compound; functional; remark; amorphous limit of thermal conductivity (Cahill–Pohl) at 300 K [W/m-K]; κ_min (Cahill-Pohl, high-T limit) [W/m-K]; longitudinal acoustic (LA) sound velocity v_LA [km/s]; shear wave speed [km/s]
non-crystalline Nb0.68La0.32O2.18; r²SCAN+rVV10; a learned potential made the glass; 0.78; 0.84; 4.51; 2.31
amorphous Si49C23N19H9 at 2.643 g/cm³; r²SCAN+rVV10; a learned potential made the glass; 1.5; 2.2; 9.46; 5.87
non-crystalline HfSiOxNy (Hf:Si = 85:15, O:N = 78:22); r²SCAN+rVV10; a learned potential made the glass; 0.92; 1.0; 4.91; 2.52
non-crystalline AlSiOxNy (Al:Si = 50:50, O:N = 81:19); r²SCAN+rVV10; a learned potential made the glass; 1.3; 1.7; 7.43; 4.24
non-crystalline SiLaAlOxNy (Si:La:Al = 67:28:5, O:N = 81:19); r²SCAN+rVV10; a learned potential made the glass; 0.94; 1.1; 5.36; 2.87
non-crystalline Si0.64C0.17N0.11O0.08 (ρ = 2.235 g/cm³); r²SCAN+rVV10; a learned potential made the glass; 1.2; 1.5; 7.68; 4.86
amorphous Hf67Al33 oxide; r²SCAN+rVV10; a learned potential made the glass; 1.0; 1.1; 5.18; 2.72
non-crystalline HfSiOxNy (Hf:Si = 74:26, O:N = 89:11); r²SCAN+rVV10; a learned potential made the glass; 0.89; 0.98; 4.64; 2.50
non-crystalline Hf0.82Si0.13Y0.05O1.975; r²SCAN+rVV10; a learned potential made the glass; 0.91; 1.0; 4.71; 2.49
non-crystalline Hf0.59Ta0.22Al0.19O2.015; r²SCAN+rVV10; a learned potential made the glass; 0.96; 1.1; 4.89; 2.66
amorphous Sn55In39W6 oxide; r²SCAN+rVV10; a learned potential made the glass; 0.90; 1.0; 4.96; 2.52
non-crystalline In0.17Si0.22Te0.61; r²SCAN+rVV10; "a learned potential made the glass; its conductivities tend to be high"; 0.25; 0.25; 2.35; 1.29